Simulation summary

rev-vdW-DF2 run on boron antimonide (P63/mmc, no. 194) finished: density = 4.733 g cm⁻³, mean distance to the closest neighbouring atom = 2.157 angstrom, lattice parameter along the a axis = 3.737 angstrom, average Sb-site bond length (3 nearest neighbors) = 2.157 angstrom
r²SCAN+rVV10 run on AlInCu2O4 (P-3m1, no. 164) finished: me* = 0.55 m_e
r2SCAN run on orthorhombic PtSi (Pnma), -3.6% biaxial strain in the (001) plane, other dimensions held (remark: doubtful: the k-mesh, or the interpolation on it, may be too coarse) finished: average DOS within approximately ±0.2 eV of the Fermi level = 0.204 states/eV per atom
PET-OMAD-S (machine-learned potential) run on YInB2N4 (Pmm2, no. 25) (remark: without LO-TO splitting) finished: ω_max(Γ) = 1118 cm^-1